Calculations on the α-molybdenum disilicide (110) surface (#139) (sites: 1) with RPA, on RPBE's structures yield a carbon adsorption energy in the random phase approximation of 1.46 eV, an oxygen adsorption energy in the random phase approximation of -0.88 eV and a RPA adsorption energy difference ΔE_C* − ΔE_O* of 2.35 eV.
With RPA, on RPBE's structures, we obtain for the MgPd6Sn (201) surface (#123) (sites: 1) a carbon adsorption energy in the random phase approximation of 2.12 eV.